Calculated properties

F on N's site with added H near the interface of Si3N4 on the polar faces of GaN, 6.1 Å into the GaN from interface 1, the Ga face, (0001), of GaN against Si3N4 by HSE06 hybrid DFT (remark: one site in one model; not checked against measurements) => defect passivation energy with a reservoir of H2 molecules and a mid-gap Fermi level in GaN (negative for an exothermic reaction) 0.78 eV
an O vacancy with added H near the interface of SiO2 on the polar faces of GaN, 1.2 Å into the amorphous SiO2 from interface 1, the Ga face, (0001), of GaN against SiO2 by HISS (remark: one site in one model; the passivant doesn't stay bonded at the defect; includes a wider rearrangement of the stack; not checked against measurements) => defect passivation energy with a reservoir of H2 molecules and a mid-gap Fermi level in GaN (negative for an exothermic reaction) -0.27 eV
a Si vacancy with added H near the interface of nitrided SiO2 on 4H-SiC(11-20), 2.2 Å into the 4H-SiC from interface 1 by r2SCAN meta-GGA (remark: one site in one model; the defect moves or rebonds away from this site; includes a wider rearrangement of the stack; not checked against measurements) => passivation energy (negative if exothermic) relative to molecular H2, for EF at the 4H-SiC mid-gap -1.60 eV
N_Ge–H complex near the Ge(001)/GeO2 interface, 4.0 Å on the germanium side of interface no. 1 by r2SCAN meta-GGA (remark: one site in one model; not checked against measurements) => ΔE_pass (molecular H2 reference, EF at Ge midgap, negative if exothermic) -0.57 eV